Computed values

- Ni5Si3 [P63/mcm], (0001) surface, no spin: DFT (r2SCAN) vacuum work function 4.3 eV
- β-FeMoO4 [C2/m]: r2SCAN+U OH adsorption free energy 0.97 eV, reaction Gibbs energy ΔG of the OH-to-O step 2.27 eV, absolute difference between 1.6 eV and the free energy change of the OH-to-O step 0.67 eV
- Al5Mn2Ti [I4/mmm, No. 139]: DFT (r2SCAN) r2SCAN full-QHA average linear CTE at room temperature 12.8 ppm/K, r²SCAN fraction of the positive part of CTE(300 K) compensated by modes with γ_i < 0 0.00 %
- Al2Zn [P-3m1, No. 164], (01-11) slab: DFT (r2SCAN) E_surf 0.8 J m⁻²
- HgCdAsCl [Pmma]: r2SCAN+rVV10 K_0 28 GPa
- FeCo2 [P4/mmm]: DFT (r2SCAN) shear modulus of elasticity 115 GPa, modulus of elasticity 289 GPa
- Li32MnTa31O64 [P-6m2]: DFT (r2SCAN) (remark: the magnetic order is undecided) maximum atomic magnetic moment μ_max 3.45 Bohr magnetons, saturation magnetization 0.02 T
- normal spinel magnesium orthotitanate [Fd-3m, No. 227]: DFT (r2SCAN) magnetic moment per atom 0.0 μ_B/atom
- β-tantalum metal [P42/mnm, No. 136], (2 2 1) slab: DFT (PBEsol) E_surf 2.9 J m⁻²; vs experiment: Ta (phase not stated): mean surface energy = 2.5 J/m² (at melting point)
- zinc cyanamide [R-3m, No. 166], (01-12) slab: DFT (r2SCAN) ionization potential (IP) 5.3 eV
- AuLa2 [Pnma, No. 62], (2 1 0) slab: DFT (r2SCAN) E_surf 0.9 J m⁻²
- Al2GeSe [I-42d, No. 122], (1 0 2) slab: DFT (r2SCAN) E_surf 0.8 J m⁻²